Cu2HfTe2Se (C2/m, no. 12), tellurium monovacancy, Wyckoff position 4i (0.42, 0, 0.63) by r2SCAN with HSE06 band edges => ZPL energy for electron capture by the +2 charge state 0.56 eV, relaxation energy for electron capture in charge state +2 0.26 eV, avg. phonon energy (e⁻ capture at q = +2) 12 meV, lower-bound estimate of the Huang–Rhys parameter S for electron trapping in charge state +2 21.1, classical NMP barrier (e⁻ capture, initial charge state +2) 0.09 eV, Eem (radiative e⁻ capture, initial charge +2) 0.30 eV
α-alumina, substitutional chlorine impurity at the oxygen site adjacent to a substitutional gallium impurity at the aluminum site by HSE06 hybrid DFT (remark: shallow levels aren't counted) => highest stable charge state 2 e, min. stable charge state -1 e
cadmium germanium nitride (I-42d, no. 122), nitrogen monovacancy by r2SCAN with HSE06 band edges => ZPL energy for electron capture by the +2 charge state 1.51 eV, relaxation energy for electron capture in charge state +2 0.50 eV, avg. phonon energy (e⁻ capture at q = +2) 38 meV, lower-bound estimate of the Huang–Rhys parameter S for electron trapping in charge state +2 13.0, classical NMP barrier (e⁻ capture, initial charge state +2) 0.52 eV, Eem (radiative e⁻ capture, initial charge +2) 1.02 eV
VxCr1−xB2 (x = 0.25) (P6/mmm, no. 191), random substitutional alloy by r2SCAN meta-GGA => site-averaged size of the atomic-sphere spin moment on chromium 1.91 Bohr magnetons, site-averaged size of the atomic-sphere spin moment on vanadium 0.45 Bohr magnetons
monoclinic hafnium oxide, substitutional calcium impurity at the hafnium site adjacent to interstitial hydrogen by HSE06 hybrid DFT (remark: the host may rearrange around Ca_Hf–H_i(+1)) => total spin moment for q = +1 0 Bohr magnetons
lithium hexahydridoplatinate(IV) (Fm-3m, no. 225), native platinum interstitial by r2SCAN with HSE06 band edges (remark: further charges may be stable) => ZPL energy for electron capture by the +2 charge state 2.03 eV, relaxation energy for electron capture in charge state +2 0.67 eV, avg. phonon energy (e⁻ capture at q = +2) 97 meV, classical NMP barrier (e⁻ capture, initial charge state +2) 0.70 eV, Eem (radiative e⁻ capture, initial charge +2) 1.37 eV, emission FWHM at room temperature for electron capture in charge state +2 0.61 eV
K3MnCrO8(11-20) surface (R3m, no. 160), top layer 2 O, then K3MnCrO4, from the bulk band edges by HSE06 hybrid DFT => CBM depth below vacuum 5.45 eV
monoclinic gallium oxide, substitutional calcium impurity at the gallium site adjacent to a substitutional zinc impurity at the gallium site by HSE06 hybrid DFT (remark: the host may rearrange around Ca_Ga–Zn_Ga(+1)) => binding energy Eb for Ca_Ga^0 + Zn_Ga^+ -> (Ca_Ga–Zn_Ga)^+ (positive = bound) 0.24 eV